First-principles data

When a native O interstitial in Rh2O3(II)-type Ga₂O₃ is calculated with DD-RSH-CAM, the (2+/0) transition level above the valence band is 2.04 eV, the (2+/0) transition level below the conduction band is 3.41 eV, the (0/2-) transition level above the valence band is 4.35 eV and the (0/2-) transition level below the conduction band is 1.10 eV.
We ran DD-RSH-CAM on a Cd vacancy defect in CdGaPS in No. 160 (remark: further charges may be stable) and found that its (2+/1+) double donor level above the valence band is 0.36 eV, its (2+/1+) double donor level below the conduction band is 2.01 eV, its (1+/0) donor level above the valence band is 0.38 eV, its (1+/0) donor level below the conduction band is 2.00 eV, its (0/1-) acceptor level above the valence band is 0.54 eV and its (0/1-) acceptor level below the conduction band is 1.83 eV.
When BaVO₂(SeO₃)F (010) in No. 61 (outermost layer F, subsurface Ba, from the bulk band edges) is calculated with HSE06, the ionization potential (IP) is 7.0 eV.
We ran r²SCAN on Ti₇VN₈ (100) in No. 225 (outermost layer Ti₄N₄, subsurface Ti₃VN₄) and found that its WF is 2.8 eV.
We ran r²SCAN on Br migration by the interstitial mechanism in In2O3 in Ia-3 (bixbyite, charge -1) (remark: In r2SCAN a form with the displaced host atom further from the guest, or the host further rearranged, lies up to 0.3 eV below the lowest compact form) and found that its E_mig for 3D diffusion is 1.73 eV.
We ran r²SCAN on the (100) surface of WN in Pm-3m (ending in W2N over WN2) and found that its WF is 3.4 eV. Measurements on WN (phase not stated) find a work function of 5 eV.
We ran r2SCAN+rVV10 on Sr₂CaSbN (001) in No. 123 (outermost layer half a layer of Sr₂N, subsurface CaSb, from the bulk band edges) and found that its ionization potential (IP) is 1.9 eV.
When Al on Si's site next to Ti on Si's site in β-Si3N4 in P63/m is calculated with HSE06, the pairing energy for (Al_Si–Ti_Si) (q = 0) formed from Al_Si (q = 0) + Ti_Si (q = 0) (isolated defects minus complex) is -0.03 eV, the pairing energy for (Al_Si–Ti_Si) (q = -1) formed from Al_Si (q = -1) + Ti_Si (q = 0) (isolated defects minus complex) is 0.02 eV and the pairing energy for (Al_Si–Ti_Si) (q = -2) formed from Al_Si (q = -1) + Ti_Si (q = -1) (isolated defects minus complex) is -0.69 eV.
We ran r2SCAN with HSE06 band edges on a Sr vacancy defect in Sr₂MgWO₆ in No. 87 (remark: further charges may be stable) and found that its number of unpaired spins in charge state +2 is 0.00, its number of unpaired spins in charge state -1 is 1 and its number of unpaired spins in charge state -2 is 0.00.
When CdSO₄ (112) in No. 63 (outermost layer O, subsurface O and O, from the bulk band edges) is calculated with r²SCAN, the ionization potential (IP) is 8.2 eV.
We ran r²SCAN on the (100) surface of magnetite (Fe3O4) in Fd-3m (ending in half a plane of Fe over Fe2O4) and found that its E_surf is 1.2 J m⁻².
We ran r2SCAN with HSE06 band edges on a Sr vacancy defect in Sr(NO₃)₂ in No. 205 and found that its zero-phonon line for electron capture in charge state -1 is 2.40 eV, its E_rel (e⁻ capture at q = -1) is 1.18 eV, its average phonon energy ⟨ħω⟩ for electron trapping at a defect of charge -1 is 84 meV, its classical ΔEb for nonradiative electron capture at charge -1 is 0.32 eV, its vertical emission energy for radiative electron capture by the -1 state is 1.22 eV and its FWHM at 300 K of the luminescence from electron capture by a centre of charge -1 is 0.77 eV.
We ran r²SCAN on the (10-10) surface of LaYAg2Sn2 in P3m1 (ending in Sn (out of AgSn) over LaY and, on the other side, ending in Ag (out of AgSn) over AgSn) and found that its average surface energy of the two slab faces is 1.27 J m⁻² and its azimuthally averaged mean surface stress (tensile > 0) is 1.5 N/m.
When F on O's site next to a vacancy of Hf in HfSiO4 in I41/amd is calculated with PBE0, the (1-/3-) transition level above the valence band is 2.31 eV.
We ran r2SCAN+U on MnSiO3 in C2/c and found that its formation energy from the elements is -2.7 eV/atom. Measurements on MnSiO3 (amorphous) find a formation enthalpy of -307.2 kcal/mol (298 K, glassy).
When MgHf₂In₃ (001) in No. 65 (outermost layer half a layer of MgIn₂, subsurface Hf₂In) is calculated with r²SCAN, the surface relaxation Δz of the outer Mg atoms (relative to the slab center, outward positive) is 0.14 Å and the surface relaxation Δz of the outer In atoms (relative to the slab center, outward positive) is -0.12 Å.